ZnHgTi2O6 [R3] by vdW-DF3-opt2 (remark: doubtful: the cell and its end members may not have kept one structure) -> ΔE_mix vs. R-3 ZnTiO3 and R-3 HgTiO3 15.54 meV per atom